First-principles data

Compound; Method; Remark; Result
Pt7Cu on ZnS(001); r²SCAN; -; specific interfacial energy 0.94 J/m²
crystalline Os3Rh on a-HfSiO4, with 2 O/nm² at the interface; r²SCAN; a learned potential made the glass; "vacuum WF of the gate electrode with the dielectric removed 5.601 eV; unrelaxed interfacial separation energy per unit area 1.134 J/m²"
junction between ZnS1−xTex (x = 0.875) and GaSb (substrate: GaSb(110)); HSE06 + spin-orbit coupling; -; "valence band discontinuity ΔE_v (positive if higher in ZnS0.125Te0.875) -0.799 eV; calculated band gap of ZnS0.125Te0.875 1.704 eV; calculated band gap of GaSb 0.593 eV"
I4/mmm WSi2(001) on P42/n Nb3Si(100); r2SCAN+rVV10; -; "ideal work of separation (W_sep) 4.11 J/m²; shortest distance across the interface 2.36 angstrom; contact potential V_c 0.94 eV"